First-principles data

With transition-state theory on optB88-vdW//r2SCAN+rVV10, we obtain for the reaction O-H* + SiH3(nBu) → O-SiH2(nBu)* + H2 (SiH3(nBu) = butylsilane) on methylated amorphous SiO2 (a model of SiOCH), with 2.8 Si-CH3 and 1.4 OH per nm² (1.45 nm² cell, gas at 10 Pa) (remark: not checked against measurements; one patch of a glass that a learned potential made; the slab may have a lower form) a log10(k_des/s⁻¹) of the gaseous product at 250 °C of 12.7.
Calculations on a free-standing (111) slab of polar orthorhombic (Pca21) Hf0.5Zr0.5O2 with 5 cation layers (polar axis c, Hf and Zr in alternate planes, with 4 H2O taken up on each face per 45 Å² cell) with r2SCAN+rVV10 (remark: not checked against measurements; includes the effect of the field from its faces' net charge) yield a surface excess energy per unit area relative to the parent crystal and gaseous H2O at 0 K, averaged over both sides of -0.176 J m-2 and a ΔE vs. bulk m-phase (P21/c) and free H2O at 0 K of -11.1 meV per cation.
With PBEsol on HSE06 geometries, we obtain for N on O's site next to a vacancy of Al in alpha-Al2O3 (R-3c) (charge -1, spin 1/2, about C1 symmetry, nucleus: O with 4 Al at 1.84 to 1.94 Å, 2.42 Å from the atom with the most spin) an isotropic part of the ¹⁷O hyperfine tensor of -9.37 MHz, a uniaxial hyperfine constant b of the oxygen-17 nucleus (A∥ = a + 2b) of -5.38 MHz, a ¹⁷O quadrupole coupling constant of 1.85 MHz and a spin density integrated over the atom's Voronoi cell of 0.031 electrons.
With rev-vdW-DF2, we obtain for *HCHO → *CH2 + *O over Ir(211) (remark: this method missed its lab check) an ETS − EIS, with the adsorbed reactant as initial state of 0.98 eV and an ETS − E(gas-phase reactant) of -0.82 eV.
With r2SCAN+rVV10, we obtain for the reaction MoO2Cl2 → MoO2Cl* + Cl* at a full inhibitor layer of trimethoxy(propyl)silane (bound by Si(nPr)(OMe)3 → SiC5H13O2* + CH2O* + ½ H2; 2.0 per nm²), less one molecule per cell, on bare tungsten(110) (1.48 nm² cell) (remark: not checked against measurements; the reference layer relaxed to a lower form) an energy of the adsorbed products relative to the separated reactants of -5.37 eV.
Calculations on the asymmetric 27.8° grain boundary (2 -8 7)/(-10 4 1) (Σ13) in fcc Rh with LAK + Landauer transport (remark: the same calculation in r2SCAN missed its lab check) yield a resistance–area product (RA) of 0.361 fΩ m², a R̄ (incident from (2 -8 7) grain) of 45.2 %, a R̄ (incident from (-10 4 1) grain) of 46.5 % and a G/A (Landauer) of 1.269 ×10¹⁵ S/m².
Calculations on the initial uptake of pentakis(dimethylamido)tantalum after the inhibitor acetylacetone (enol) (100 Pa; a full layer wherever it stays) on bare Cu(111) surface versus a methylated amorphous SiO2 surface used to model SiOCH, with 2.8 Si-CH3 and 1.4 OH per nm² (precursor at 10 Pa) with transition-state theory on rev-vdW-DF2//r2SCAN+rVV10 (no better than guessing on published processes) (remark: this method missed its lab check on sticking probabilities; first steps on ideal surfaces, not a film's selectivity; one patch of a glass that a learned potential made; the slab may have a lower form; this approach missed its lab check on selectivity; uptake on Cu(111) may be too high) yield a log10 of the uptake rate ratio of Cu(111) to SiOCH at 150 °C of -0.9, a log10 of the uptake rate ratio of Cu(111) to SiOCH at 250 °C of -1.8 and a log10 of the uptake rate ratio of Cu(111) to SiOCH at 350 °C of -2.2.
Calculations on the gas-phase reaction ZrCl3(O2CH) → ZrCl3 + O2CH with ωB97M-V//PBE0-D3(BJ) (remark: not checked against measurements) yield a bond dissociation energy at 298 K (as an enthalpy) of 510.8 kJ mol⁻¹, a reaction Gibbs energy, ΔrG, at T = 298 K and p = 1 bar of 460 kJ mol⁻¹, a reaction Gibbs energy, ΔrG, at T = 500 K and p = 1 bar of 424 kJ mol⁻¹ and a reaction Gibbs energy, ΔrG, at T = 700 K and p = 1 bar of 389 kJ mol⁻¹.
Calculations on gaseous ZnCl(dmp) (dmp: 3-dimethylaminopropyl) with PBE0-D3(BJ) yield an electric dipole moment of 4.72 D, a highest occupied molecular orbital (HOMO) energy of -6.77 eV, a calculated energy difference between the LUMO and the HOMO of 6.38 eV, a ZPE of 444.4 kJ mol⁻¹, a standard absolute molar entropy, 298 K of 424 J/(mol K) and a harmonic vibrational frequency of the most intense IR band of 3002 cm⁻¹.
With detailed balance with unit sticking on r2SCAN+rVV10//rev-vdW-DF2, we obtain for CH4 adsorbed on Hf/N-terminated HfN(100) (remark: the same calculation in rev-vdW-DF2 missed its lab check on binding energies; the program warned about an electronic state) a log10 k_des(200 °C) in s⁻¹ of 11.0, a log10 k_des(300 °C) in s⁻¹ of 11.4 and a log10 k_des(400 °C) in s⁻¹ of 11.6.
Calculations on the gas-phase abstraction Ru(cymene)(tmm) + OH → Ru(cyclo[C(C(CH3)2)CHCHC(CH3)CHCH])(tmm) + H2O (cymene: p-cymene, tmm: trimethylenemethane) with ωB97M-V//ωB97X-D3(BJ) (remark: this method missed its lab check on transition metals' reaction enthalpies) yield a H(products) − H(reactants) at 298 K of -120.4 kJ mol⁻¹, a reaction Gibbs energy ΔrG at 100 °C and 1 bar of -124.4 kJ mol⁻¹, a reaction Gibbs energy ΔrG at 200 °C and 1 bar of -125.3 kJ mol⁻¹, a reaction Gibbs energy ΔrG at 300 °C and 1 bar of -126.3 kJ mol⁻¹ and a reaction Gibbs energy ΔrG at 400 °C and 1 bar of -127.3 kJ mol⁻¹.
Calculations on an O atom (bonded to 3 Ga; 2.70 Å from the defect) at an O vacancy holding one H (charge +1; as H on metal; the missing O was bonded to 3 Ga; nearest metals Ga at 1.8 Å, Ga at 2.0 Å, Ga at 2.0 Å, Zn at 3.2 Å and Ga at 3.4 Å) in amorphous Ga-Zn oxide (Ga:Zn = 5:1) with HSE06 on r2SCAN geometries (remark: such values missed their lab check; a learned potential made the glass; includes a lasting rearrangement of the glass) yield a ¹⁷O quadrupolar coupling constant C_Q of 6.79 MHz.